First-principles data

Tl₄CaCl₆ (space group R-3c, #167) by a search for hops corrected in HSE06 (with a learned potential, which alone relaxed some or all structures) → migration barrier for Cl by vacancies along the easiest path, by HSE06 0.429 eV